{"compound": "NH₂/H-terminated AlN(101̄0) (one NH₂ on each surface Al, one H on each surface N)", "system": "band of the antisymmetric N-C stretch of CH3 bonded to N (mixed with the rock of CH3 bonded to N; the lower in wavenumber of 2 such; one mode per cell) at the reacting site after the step N-H* + Hf(NMe2)4 → N-Hf(NMe2)3* + HNMe2, A_cell = 0.9 nm²", "method": "rev-vdW-DF2", "remark": "the product may have lower forms", "d_avg of the bonds involved in the stretching mode [Å]": 1.459}
{"compound": "the reaction NiCp(NO)* → Ni(Cp)* + NO* on Si-terminated NiSi2(111) precovered with 5.2 I per nm²", "system": "1.15 nm² cell", "method": "r²SCAN+rVV10//rev-vdW-DF2", "remark": "the same calculation in rev-vdW-DF2 missed its lab check on clean surfaces' barriers", "apparent activation barrier, referenced to the gas-phase reactant [eV]": -0.48}
{"compound": "bare GaAs(110)", "system": "surface Ga atom (bonded to 3 As, and to Cl of the adsorbate; 0.2 Å below the adsorbate-free surface's top heavy atom) beside reacted Cl2 (split into Cl (on As) and Cl (on Ga)), coverage 0.74 per nm²", "method": "HSE06 ΔSCF on r²SCAN+rVV10 geometries", "remark": "its lab check passed, but had no case like this; other products may be lower", "ΔEB(Ga 2p3/2) relative to the substrate line [eV]": 0.15}
{"compound": "4-atom rhenium cluster supported on monolayer HfS₂ in the 1T phase", "method": "r²SCAN+rVV10", "remark": "this method missed its lab check; reactions weren't searched for, so a lower one may exist", "ΔE (surface-bond-breaking vs lowest-energy intact configuration) [eV]": -4.09}
{"compound": "amorphous Ru72Ta18N10", "system": "melt-quenched", "method": "DFT (PBEsol)", "remark": "a learned potential made the glass", "d_min(N–N) [Å]": 2.64, "shortest N–Ta distance [Å]": 1.95, "shortest N–Ru distance [Å]": 1.91, "d_min(Ta–Ta) [Å]": 2.83, "shortest Ta–Ru distance [Å]": 2.40, "d_min(Ru–Ru) [Å]": 2.36}
{"compound": "bare α-Al2O3(0001)", "system": "reaction SiH3* → SiH2* + H* (further dissociation; following SiH3(NiPr2) → SiH3* + NiPr2*; the grafted Si is bonded to one O of the surface), 1.37 nm² cell", "method": "ωB97M-V//r²SCAN+rVV10", "remark": "not checked against measurements", "reaction energy, E(products) − E(reactants) [eV]": -0.49, "ΔE to the best-site product found [eV]": -0.98}
{"compound": "gaseous MoCl4(thf)2⁺", "system": "doublet, cation of: tetrachlorobis(tetrahydrofuran)molybdenum", "method": "ωB97X-D3(BJ)", "distance from central Mo to ligand Cl [Å]": 2.276, "distance from central Mo to ligand O [Å]": 2.029, "min ∠Cl-Mo-Cl [°]": 89, "widest Cl–Mo–Cl angle [°]": 180, "angle between the Mo–Cl and Mo–O bonds [°]": 90, "O–Mo–O angle [°]": 180}
{"compound": "sphalerite-type ZnS(110) with a 2:1 mix of molecular and dissociated (SH + H) H₂S, totaling one molecule per surface Zn", "system": "band of the rock of SH2 bonded to Zn (mixed with the wag of SH2 bonded to Zn; 2 modes per cell) at the reacting site after the step S-H* + SiMe3(NMe2) → S-SiMe3* + HNMe2, A_cell = 1.2 nm²", "method": "rev-vdW-DF2", "remark": "the product may have lower forms", "intensity-weighted band center in the harmonic approximation [cm^-1]": 617}
{"compound": "bare Mo(110) slab", "system": "surface Mo atom (bonded to 10 Mo, and to F of the adsorbate; 0.1 Å above the adsorbate-free surface's top heavy atom) beside intact adsorbed SiMe3F, adsorption density 0.89 nm⁻²", "method": "r²SCAN on r²SCAN+rVV10 geometries", "remark": "at best metastable, as a reacted form is lower", "Q_Bader of Mo (ground state) [e]": 0.14, "final-state Bader charge of Mo, including the core-hole charge [e]": -0.28}
{"compound": "amorphous Ga-Zn oxide (Ga:Zn = 1:1)", "system": "Zn atom (with a share of the trapped electrons; neighbours O at 2.03, 2.09 and 2.36 Å; nearest metal Zn at 2.40 Å; 2.82 Å from the defect) at an O vacancy holding one H (charge -1; as H on metal; the missing O was bonded to 2 Ga and 2 Zn; nearest metals Ga at 1.7 Å, Zn at 2.1 Å, Ga at 2.3 Å, Zn at 2.4 Å and Zn at 2.8 Å)", "method": "r2SCAN meta-GGA", "remark": "a learned potential made the glass; it may ionize in a larger cell; metals trap two of the electrons", "gain ΔNs in sphere-integrated s-state occupation, referenced to the same atom in the defect-free system": 0.14}
{"compound": "HfO2", "space_group": "Pca21", "system": "Sc on Hf's site next to a vacancy of O, charge +2, spin 1/2, on the O site with 3 Hf at a mean 2.10 Å, about C1 symmetry, nucleus: Sc with 6 O at 2.05 to 2.26 Å, part of the defect, 2.26 Å from the atom with the most spin", "method": "r²SCAN on HSE06 geometries", "remark": "not checked against measurements; the electron may be partly the host's own; the sign means little, as η is near 1", "scandium-45 quadrupole coupling constant (QCC) [MHz]": -32.9}
{"compound": "gas-phase dissociation LaH(NMe2)2 → La(NMe2)2 + H", "method": "PBE0-D3(BJ)//ωB97X-D3(BJ)", "remark": "not checked against measurements", "bond dissociation energy at 0 K [eV]": 2.78}